LaAcTc2O10 (P-4m2) | r²SCAN with independent particles and HSE06's gap, at 589 nm | double refraction at 589 nm (if that is longer than the direct-gap wavelength): 0.190 | real part of the refractive index at 589 nm (provided the direct gap exceeds the photon energy): 2.22
Li3SrNiBi5 (C2/m) | r²SCAN+rVV10 | heat of formation: -0.43 eV per atom
TlRh5S8 (P-1), temperature: 300 | r2SCAN | highest principal lattice thermal conductivity (LTC) at 300 K from an r2SCAN phonon BTE calculation: 3.90 W/m·K | average lattice thermal conductivity κ_L at 300 K without isotope scattering (Boltzmann transport equation, r2SCAN): 2.05 W/m·K | four-phonon scattering rate of heat-carrying phonons normalized to their total rate at 300 K (Boltzmann equation, r2SCAN functional): 7.7 % | phonon mean free path at which the normalized cumulative κ_L reaches 0.5 (BTE with r2SCAN, T = 300 K): 6.7 nm | κ_lat along the a axis at 300 K from the phonon Boltzmann equation in r2SCAN: 3.90 W/m·K | κ_L along b at 300 K (r2SCAN, phonon BTE): 1.03 W/m·K
ScGaO3 (P63cm) | HSE06 | heat of formation: -2.84 eV per atom
HfI2 (P63/mmc) | HSE06+D3 | calculated minimum direct band gap: 1.38 eV | calculated density: 8.61 g/cm^3 | formation energy with respect to competing phases: 10 meV/atom
SrPbSe2 (R-3m) | r²SCAN+rVV10 | minimum directional electron effective mass: 0.20 mₑ | m*_e along the heaviest axis: 0.76 mₑ | electron DOS mass: 0.29 mₑ | vertical energy gap from the conduction band edge to the next band up: 1.30 eV | smallest vertical gap to the next band up among states near the conduction band edge: 1.22 eV | abs(E_c↑ − E_c↓): 0.00 eV
WMoTe4 (Cm), (010) slab | r2SCAN (remark: perhaps lowered by a distortion) | surface energy: 0.73 J/m^2
Ti2PoO6 (C2/c) | r²SCANh | calculated minimum direct band gap: 3.95 eV | calculated band gap including spin-orbit coupling: 3.36 eV | calculated density: 6.46 g/cm^3 | formation energy with respect to competing phases: 33 meV/atom